Simulation summary

ordered InTe₀.₇₅S₀.₂₅, freestanding sheet by GGA-PBE → formation energy from the elements -0.36 eV/atom